| crystal | symmetry | system | functional | remark | result |
|---|---|---|---|---|---|
| yttrium cobalt boride YCo2B2 | I4/mmm | r2SCAN structure | r²SCAN | - | product ρλ of resistivity and mean free path (constant mean free path, along a) 18.2 ×10⁻¹⁶ Ω m²; product ρλ of resistivity and mean free path (constant mean free path, along c) 10.1 ×10⁻¹⁶ Ω m²; product ρλ of resistivity and mean free path (constant mean free path, from the conductivity's mean over directions) 14.4 ×10⁻¹⁶ Ω m² |
| rock salt Al0.75Sc0.25N with Ge on 12.5% of the cation sites and compensating vacancies on 4.17% of the cation sites | - | stress-free, one quasi-random Al28Sc12Ge6N48 cell | r²SCAN+rVV10 | - | effective coordination number of Al 5.8; mean bond length of Al 2.052 Å; effective coordination number of Sc 5.8; mean bond length of Sc 2.158 Å; effective coordination number of Ge 5.3; mean bond length of Ge 2.008 Å |
| gas-phase dissociation Zr(NH2)2(NMe2) → Zr(NH2)(NMe2) + NH2 | - | - | CCSD(T)//ωB97X-D3(BJ) | not checked against measurements; a ground state's spin is unsure | bond dissociation energy at 0 K 4.51 eV |
| atomic O adsorbed on diamond(111), with one H on each top C atom | - | coverage 1.14 per nm², reacted: OH (with H from the surface, on C) | rev-vdW-DF2//r²SCAN+rVV10 | not checked against measurements; other products may be lower | reactive adsorption energy from the gas (negative if exothermic) -4.70 eV |
| CoAl | Pm-3m | F trapped at a vacancy of Al, F next to 4 Al and 1 Co, one Co atom moved from its own site to a site of Al, including the vacancy's formation, F taken from HF with release of H2, removed Al referred to the pure element | PBEsol on rescaled r²SCAN geometries | not checked against measurements; run without spin, though r2SCAN would give the crystal moments; run without spin, though it lies lower with spin | solution energy (without zero-point energy) 4.55 eV; solution energy (with zero-point energy from r2SCAN) 4.47 eV |
| reduced-density amorphous InGaZnO4 (ρ = 4.75 g cm⁻³) | - | O atom (bonded to 2 Ga and 1 Zn; 3.01 Å from the defect) at interstitial H (charge -1; as H on metal; nearest metals Ga at 1.6 Å, Zn at 2.1 Å, Ga at 3.2 Å, Zn at 3.4 Å and In at 3.7 Å) | r²SCAN | not checked against measurements; a learned potential made the glass; usually not the lowest form at this charge; without the cell's charged background, about 0.2 eV higher per unit of positive charge; with the core hole its sign may differ | initial-state O 1s binding-energy shift (relative to its element's mean in the defect-free film) -0.47 eV; initial-state O 1s binding-energy shift (relative to the same atom without the defect) -0.12 eV |
| adsorbed CHC layer on the Si-terminated (210) surface of TiSi (lattice constants b < c < a) | - | 0.97 nm² cell | r²SCAN+rVV10//rev-vdW-DF2 | not checked against measurements; the surface itself rearranges | mean formation energy per adsorbate (6.2 per nm², against CH4(g) and H2(g)) 3.45 eV; mean formation energy per adsorbate (7.2 per nm², against CH4(g) and H2(g)) 3.59 eV; mean formation energy per adsorbate (9.2 per nm², against CH4(g) and H2(g)) 3.79 eV |
| oxygen vacancy in amorphous indium–gallium oxide (In:Ga atomic ratio 1:2) | - | mean over samples, Fermi level at the conduction band minimum, against ½O2 | HSE06 (relaxed in HSE06) | a learned potential made the glass; not checked against measurements | lowest formation energy plus long-range migration barrier (charge +2) 3.92 eV |
| the second transition state in the aqueous cleavage of the Si-O bond of Si(OSiH3)3-OSiH3 (a cluster model of SiO2) by water | - | 3 further explicit waters, in pure water, associative path; at this point: H transfer | B3LYP-D4/C-PCM | - | Si-O distance (bond to the leaving group) 1.755 Å; magnitude of the imaginary frequency 253 cm-1 |
| a 2-atom Sb cluster on bare monoclinic HfO2(-111) | - | unreacted with the surface | r²SCAN+rVV10 | this method missed its lab check; the heaped form may be barely stable, or a saddle | energy of the heaped or upright form less the flat-lying form 0.93 eV |
| GaN(10-10) (clean surface) | - | etch step (*N)2(*NCl)GaCl → the surface without it + GaCl(g) (GaCl leaving; once the site has reacted with 1 Cl2), 0.99 nm² cell | HSE06-D3(BJ)//r²SCAN+rVV10 | not checked against measurements; a spin crossing wasn't calculated; it's only for a move to another site; the product is barely a minimum; the saddle may be that of another motion | reverse barrier (from the adsorbed products) 0.02 eV |
| anatase titanium(IV) oxide | I41/amd | W at an interstitial site, with the pure elements as reservoirs | r²SCAN with HSE06 band edges | a lower state may be missing; an unsure finite-size correction; not checked against measurements | formation energy with Fermi level in mid gap -4.71 eV; most stable charge with Fermi level in mid gap 6 e |
| In-P cleavage by aqueous acetic acid in an In(OH)2(H2O)-PH2 cluster representing InP | - | 3 further explicit waters, etchant at 1 mol/L, a path on which the metal first binds the new group | PBE0-D3(BJ)/SMD//B3LYP-D4 | this method missed its lab check; in ωB97M-V/SMD it lies below a neighboring minimum, so is no barrier from that side; includes the metal's uptake of water; the metal may hold too few waters | Gibbs energy of the fourth transition state relative to the separated reactants (In-P breaks, 25 °C) 9.6 kJ/mol |
| decomposition of adsorbed CH2C(C)NC to adsorbed CH2CC and adsorbed CN on Co/Si-terminated CoSi(100) | - | - | r²SCAN+rVV10//rev-vdW-DF2 | not checked against measurements; the slab's lower magnetic state isn't used | reaction energy (each species adsorbed separately) 0.39 eV |
| In-Ga-Zn oxide (amorphous, 10:1:1 metal atomic ratio) | - | In atom (bonded to 5 O; 3.22 Å from the defect) at an O vacancy holding one H (charge -1; as H on metal; the missing O was bonded to 4 In; nearest metals In at 2.2 Å, In at 2.4 Å, In at 2.5 Å, In at 2.6 Å and In at 2.6 Å) | LAK on r²SCAN geometries | such values missed their lab check, which had only other elements; a learned potential made the glass; it may ionize in a larger cell; metals trap two of the electrons, and in HSE06 such forms are almost never as stable as charge +1 | quadrupole coupling C_Q of ¹¹⁵In 374 MHz |
| C/Mo(110) penetration TS | - | 1.8 C atoms/nm², between its most stable site on the surface and that up to 2.15 Å deep | rev-vdW-DF2 | - | largest displacement of a host atom 0.44 Å; strain energy of the host lattice 1.32 eV |
| antipolar Pbca HfO2 co-doped with 3.12% V on the cation sublattice and 1.56% N on the anion sublattice | - | stress-free, one quasi-random Hf31VO63N cell | r²SCAN+rVV10 | - | volume per cation site 32.72 Å³ |
| gas-phase dissociative ionization e⁻ + ScH(OMe)2 → ScH(OMe) + OCH3⁺ (rearranged) + 2 e⁻ | - | - | B2GP-PLYP-D3(BJ)//ωB97X-D3(BJ) | not checked against measurements | thermochemical threshold energy at 0 K 12.33 eV |
| In-Ga-Zn oxide (amorphous, 2:1:3 metal atomic ratio) | - | In atom (neighbours O at 2.13, 2.14, 2.18 and 2.20 Å; nearest metal Zn at 3.16 Å; 2.08 Å from the defect) with the most spin in its sphere at an O vacancy (charge +1; the missing O was bonded to 2 In and 2 Zn; nearest metals Zn at 2.0 Å, In at 2.1 Å, In at 2.4 Å, Zn at 2.8 Å and In at 3.4 Å) | r²SCAN | a learned potential made the glass; it may ionize in a larger cell; this form is never the stable one in HSE06 | net s spin on the atom (in its PAW sphere) 0.121 electrons; net p spin on the atom (in its PAW sphere) 0.055 electrons; net d spin on the atom (in its PAW sphere) 0.005 electrons |
| aqueous-phase hydrolysis by H2O of the Si–N bond of the SiO_xN_y model cluster Si(OSiH3)2(OH)-NHSiH3 | - | 3 further explicit waters, in pure water, associative path | ωB97M-V/SMD//B3LYP-D4 | this method missed its lab check | electronic energy of the third intermediate relative to the separated reactants (adduct) -44.1 kJ/mol; electronic energy of the fourth transition state relative to the separated reactants (Si-N breaks) -34.4 kJ/mol; electronic energy of the product complex relative to the separated reactants -67.3 kJ/mol |
| (2×1) Si(100) with H on every dimer atom, one each | - | etch step (*Si)2(*SiH)SiH + H2(g) → (*Si)(*SiH)SiH2 + *SiH (H2 breaking the Si-Si back bond), 1.18 nm² cell | ωB97M-V//r²SCAN+rVV10 with a CCSD(T) cluster correction | not checked against measurements | adsorption energy before reaction (negative if bound) -0.07 eV; reaction energy (from the separated reactants to the product) 0.54 eV |
| amorphous SiC:H with a hydrogen content of 42 at.% (simulation cell Si40C44H60) | - | reaction Si-H + H2 → Si-H + H2 of one molecule with one Si-H bond, at one 1.47 Å bond picked for a low transition state, with the attacked Si bonded to 1 H and 3 C, and the leaving H to 1 Si | r²SCAN on r²SCAN+rVV10 geometries | the same calculation in r2SCAN+rVV10 missed its lab check on reaction energies; the glass is a bond-switching model; an exchange, so it measures only a rearrangement of the glass | reaction energy (from the free gas and the empty glass, with the by-product removed to the gas, negative if favourable) 0.00 eV |
| amorphous Ga-Zn-O with Ga:Zn = 5:1 | - | O atom (bonded to 3 Ga; 3.31 Å from the defect) at interstitial H (charge -1; as a hydroxyl; nearest metals Ga at 2.4 Å, Ga at 2.4 Å, Zn at 2.9 Å, Ga at 2.9 Å and Ga at 3.3 Å) | r²SCAN | not checked against measurements; a learned potential made the glass; metals trap two of the electrons, and in HSE06 such forms are almost never as stable as charge +1; without the cell's charged background, about 0.2 eV higher per unit of positive charge; with the core hole its sign may differ | initial-state O 1s binding-energy shift (relative to its element's mean in the defect-free film) 0.39 eV; initial-state O 1s binding-energy shift (relative to the same atom without the defect) 0.10 eV |
| wurtzite AlN with Mg on 12.5% of the cation sites and Hf on 12.5% of the cation sites, with the dopants confined to every second basal plane | - | stress-free, Al36Mg6Hf6N48 cell | r²SCAN+rVV10 | this method missed its lab check | optical permittivity perpendicular to c 4.67; optical permittivity along c 4.84 |